We ran r²SCAN on the (010) surface of SrHOBr (C2/m) (10.6 Å film) and found that its ionization energy is 5.99 eV.
We ran MS-PBEl on the (010) facet of AgHg2InS4 (silver mercury indium sulfide) (Cm) (t_film = 10.3 Å) and found that its ionization energy is 5.63 eV.